## splitting of chemisorbed CH3CH into adsorbed CH2CH and a hydrogen adatom on Al-terminated NiAl(100)
harmonic transition-state theory on optB88-vdW//rev-vdW-DF2 results
remark: the same calculation in rev-vdW-DF2 missed its lab check on barriers
log10(k_1/s⁻¹), forward step, T = 200 °C: 3.9
log10(k_1/s⁻¹), forward step, T = 300 °C: 5.5
log10(k_1/s⁻¹), forward step, T = 400 °C: 6.6
log10 k_b (s⁻¹ per site, unit coverages) at 300 °C: 2.9

## reaction Ru(C6H6)(chd)* → Ru(cyclo[CH2CHCHCHCHCH])(C6H6)* + H* on Ru(10-15) precovered with 5.9 CO per nm², 1.69 nm² cell, chd: 1,3-cyclohexadiene
harmonic transition-state theory on r2SCAN+rVV10//rev-vdW-DF2 results
remark: the same calculation in rev-vdW-DF2 missed its lab check on clean surfaces' barriers; an adsorbate's ring lies on the surface, and has nearly left its metal; may be too fast, as any rise to the separated fragments isn't counted
log10(k_1/s⁻¹), forward step, T = 200 °C: 7.8
log10(k_1/s⁻¹), forward step, T = 300 °C: 8.7
log10(k_1/s⁻¹), forward step, T = 400 °C: 9.3

## Cu(dmap)2(ads) → Cu(CH3N(CH3)CH2C(CH3)O)(dmap)(ads) + H(ads) on θ-CuAl2(001) with Al termination and 5.5 C2H5/nm² preadsorbed, 1.83 nm² cell, dmap: 1-dimethylamino-2-propoxide
harmonic transition-state theory on RPBE//rev-vdW-DF2 results
remark: the surface itself rearranges; the layer rearranges into a higher form than its reference, and a lower one may exist; an adsorbed state may be short-lived; it may split as it lands; may be too fast, as any rise to the separated fragments isn't counted; the reactant is unbound in this method, so this means little
log10(k_1/s⁻¹), forward step, T = 200 °C: -8.2
log10(k_1/s⁻¹), forward step, T = 300 °C: -4.4
log10(k_1/s⁻¹), forward step, T = 400 °C: -1.7

## dissociation of adsorbed CF2O into adsorbed CF2 and O on Rh(100)
harmonic transition-state theory on r2SCAN+rVV10//rev-vdW-DF2 results
remark: the same calculation in rev-vdW-DF2 missed its lab check on barriers
log10(k_1/s⁻¹), forward step, T = 200 °C: 2.7
log10(k_1/s⁻¹), forward step, T = 300 °C: 4.5
log10(k_1/s⁻¹), forward step, T = 400 °C: 5.8
log10 k_b (s⁻¹ per site, unit coverages) at 300 °C: 2.5
log10 of the reaction probability per gas-surface collision at 300 °C: -3.2

## reaction SiH4* → SiH3* + H* on Si-terminated Mo3Si(110) precovered with 3.0 CO per nm², supercell area of 1.35 nm²
harmonic transition-state theory on rev-vdW-DF2 results
remark: this method missed its lab check on clean surfaces' barriers
log10(k_1/s⁻¹), forward step, T = 200 °C: 11.7
log10(k_1/s⁻¹), forward step, T = 300 °C: 12.0
log10(k_1/s⁻¹), forward step, T = 400 °C: 12.2
log10 k_b (s⁻¹ per site, unit coverages) at 300 °C: 12.5
base-10 logarithm of the reaction probability per incident gas molecule at 300 °C, if not blocked by the layer: 0.0

## the reaction cyclo[C(CH)CCCHCH(O)]* + O* → cyclo[C(CH)CCCCH(O)]* + OH* on Ir(100)
harmonic transition-state theory on r2SCAN+rVV10//rev-vdW-DF2 results
remark: the same calculation in rev-vdW-DF2 missed its lab check on barriers
200 °C forward rate constant per site at unit coverages, log10(k/s⁻¹): -1.4
300 °C forward rate constant per site at unit coverages, log10(k/s⁻¹): 1.0
400 °C forward rate constant per site at unit coverages, log10(k/s⁻¹): 2.8
log10 k_b (s⁻¹ per site, unit coverages) at 300 °C: 3.5

## bond scission in CH3C(CH3)NCCH2* to give CH3CCH3* and CH2CN* on NiSi(010) with a mixed Ni–Si termination (axis convention b < a < c)
harmonic transition-state theory on RPBE//rev-vdW-DF2 results
log10(k_1/s⁻¹), forward step, T = 200 °C: 1.4
log10(k_1/s⁻¹), forward step, T = 300 °C: 3.6
log10(k_1/s⁻¹), forward step, T = 400 °C: 5.1
log10 k_b (s⁻¹ per site, unit coverages) at 300 °C: 1.8

## the reaction SiH3Cl* → SiH3* + Cl* on Ni-terminated δ-Ni2Si(100) (axes b < a < c) precovered with 2.9 PF3 per nm², 1.05 nm² cell
harmonic transition-state theory on optB88-vdW//rev-vdW-DF2 results
remark: the same calculation in rev-vdW-DF2 missed its lab check on clean surfaces' barriers; an adsorbed state may be short-lived; it may split as it lands; the barrier may be too high, as the path starts above the reactants' lowest state; the layer rearranges into a higher form than its reference, and a lower one may exist
log10(k_1/s⁻¹), forward step, T = 200 °C: 5.6
log10(k_1/s⁻¹), forward step, T = 300 °C: 6.9
log10(k_1/s⁻¹), forward step, T = 400 °C: 7.7

## reaction Mo((CH3)3CN)2(N(CH3)2)2* → Mo((CH3)3CN)(N(CH3)2)2* + (CH3)3CN* on Mo(321) precovered with 3.0 N(CH3)2 per nm², supercell area of 1.67 nm²
harmonic transition-state theory on rev-vdW-DF2 results
remark: this method missed its lab check on clean surfaces' barriers; the program warned about an electronic state; an adsorbed state may be short-lived; the saddle has no imaginary mode on a rigid slab; may be too fast, as any rise to the separated fragments isn't counted
log10(k_1/s⁻¹), forward step, T = 200 °C: -8.4
log10(k_1/s⁻¹), forward step, T = 300 °C: -6.1
log10(k_1/s⁻¹), forward step, T = 400 °C: -4.5

## HfCl* + H* → Hf* + HCl* on Hf/N-terminated HfN(100)
harmonic transition-state theory on RPBE//rev-vdW-DF2 results
remark: freeing the products takes more than this barrier; a lower minimum lies just before the saddle; only an estimate, as no saddle converged; a reactant or product has no intact minimum
200 °C forward rate constant per site at unit coverages, log10(k/s⁻¹): -18.6
300 °C forward rate constant per site at unit coverages, log10(k/s⁻¹): -12.6
400 °C forward rate constant per site at unit coverages, log10(k/s⁻¹): -8.5

## elementary step RhH(PF3)2* + H* → Rh(PF3)2* + H2* on Al/Rh-terminated RhAl(110)
harmonic transition-state theory on r2SCAN+rVV10//rev-vdW-DF2 results
remark: the same calculation in rev-vdW-DF2 missed its lab check on barriers; only an estimate, as no saddle converged
200 °C forward rate constant per site at unit coverages, log10(k/s⁻¹): 8.7
300 °C forward rate constant per site at unit coverages, log10(k/s⁻¹): 9.5
400 °C forward rate constant per site at unit coverages, log10(k/s⁻¹): 10.1
log10 k_b (s⁻¹ per site, unit coverages) at 300 °C: 11.3

## reaction Al(CH3CH(CH2)CH3)3* → Al(CH3CH(CH2)CH3)2* + CH3CH(CH2)CH3* on Al-terminated RuAl(100) precovered with 1.9 tmm per nm², 1.61 nm² cell, tmm: trimethylenemethane
harmonic transition-state theory on optB88-vdW//rev-vdW-DF2 results
remark: the same calculation in rev-vdW-DF2 missed its lab check on clean surfaces' barriers; may be too fast, as any rise to the separated fragments isn't counted
log10(k_1/s⁻¹), forward step, T = 200 °C: 2.9
log10(k_1/s⁻¹), forward step, T = 300 °C: 4.4
log10(k_1/s⁻¹), forward step, T = 400 °C: 5.5